Computed values

| Formula | System | Method | Remark | net adsorbate charge (Bader partitioning of the electron density) [e] | ΔΦ (after minus before adsorption) [eV] | Highest harmonic vibrational frequency of the adsorbate [cm⁻¹] |
|---|---|---|---|---|---|---|
| Si2H6 adsorbed on Ir(111) precovered with 2.5 Me-amd per nm² | 1.61 nm² cell, Me-amd: N,N'-dimethylacetamidinate | rev-vdW-DF2 | it may split as it lands | -0.01 | 0.17 | 2166 |